[PBEsol] α-cristobalite SiO2(101) with 4.9 single silanols per nm², band of the antisymmetric N-C stretch of CH3 bonded to N (mixed with the rock of CH3 bonded to N; the higher in wavenumber of 2 such; 2 modes per cell) at the reacting site after the step O-Mo(NMe2)3* → O-MoH(NMe2)2* + MeN=CH2 (earlier: Mo(NMe2)4 binds at O-H and loses NMe2 as HNMe2), 1.6 nm² cell (remark: not checked against measurements; the product may have lower forms; rough, from few k-points): in-plane infrared intensity Ix + Iy per cell = 5.6 km/mol